Computed values

Compound	Symmetry	Case	Functional	Remark	VBM depth below vacuum [eV]	measured
monoclinic ZrO2	P21/c	(001) face, 5.2 Å thick	HSE06@PBE	-	8.32	-
Al5InTe3Se3	-	nanosheet	HSE06@PBE	doubtful	5.73	-
Na4IrO4	I4/m	(001) face, 4.8 Å thick	r2SCAN	-	3.90	-
orthorhombic KCNS	-	(010) face, 6.6 Å thick	r2SCAN+rVV10	-	6.38	-
ZrSnS4	Imma	(110) face, 7.7 Å thick	HSE06@PBE	-	6.76	-
KAgBr2	P-3m1	(10-10) face, 3.7 Å thick	PBE+D3	-	5.35	-
CdZn4Se5	I-4m2	(100) surface, 8.2 Å film	LDA	-	5.85	-
Al2O3	R-3	(11-20) face, 7.2 Å thick	PBE0@PBE	-	8.99	-
chalcopyrite AgAlSe2	-	(110) face, 10.4 Å thick	rSCAN	-	6.08	-
AlPO4	P21	(001) surface, 4.5 Å film	PBE	-	8.23	-
In3PAs2	Imm2	(100) surface, 4.3 Å film	HSE06	-	5.57	-
ordered ZrSTe0.75Se0.25	-	nanosheet	PBE	doubtful	4.95	-
HfSSe	P3m1	nanosheet, 5 monolayers	PBE+D3(BJ)	-	5.69	-
GeS2	P42/nmc	sheet, 4 layers	PBE+D2	-	5.63	-
Li2ZrN2	P-3m1	(10-11) face, 5.0 Å thick	PBEsol	-	2.79	-
Sc2InGaO6	P-3m1	(10-10) surface, 8.7 Å film	PBE	-	5.75	-
ordered In0.5Ga0.5S0.5Se0.5	Cm	nanosheet, 1L nanosheet	HSE06@PBE	doubtful	6.45	-
HfO2	Pca21	(100) surface, 10.4 Å film	HSE06@PBE	-	8.41	-
TiO2	-	(100) film, about 9 Å thick, with S for the outermost O	PBEsol	-	6.30	-
ordered InTe0.5Se0.5	-	nanosheet	PBEsol	-	5.02	-
ZnGeCl6	C2	nanosheet, 1L nanosheet	HSE06@PBE	-	8.71	-
orthorhombic ZnSiN2	-	(010) face, 6.2 Å thick	PBEsol	-	6.12	-
galena (PbS)	-	(001) face, 14.9 Å thick	r2SCAN	-	4.43	PbS (Fm-3m): ionisation energy 5 eV (photoemission threshold)
ordered Sn0.5Ge0.5Se0.5Te0.5	R3m	(11-20) face, 8.5 Å thick	MS2	-	4.90	-